DFT results

Task: estimate the r2SCAN result for YRh₂Al₂ (P4/nmm, tetragonal).
Answer: unscreened Drude plasma frequency ħω_p 4.24 eV, minimum unscreened plasma energy over polarizations 3.61 eV, ħω of the lowest plasmon 15.98 eV, −Re(ε)/Im(ε) at a wavelength of 633 nm 0.18, percentage of solar radiation absorbed by an opaque slab 38 % and visible light transmittance of a 10 nm film 26 %

Q: What does r2SCAN give for PtInSb (F4̄3m, cubic)?
A: The unscreened Drude plasma frequency ħω_p is 5.07 eV, the ħω of the lowest plasmon is 13.45 eV, the percentage of solar radiation absorbed by an opaque slab is 43 %, the visible light transmittance of a 10 nm film is 23 % and the mean interband ε″ (800–2500 nm) is 27.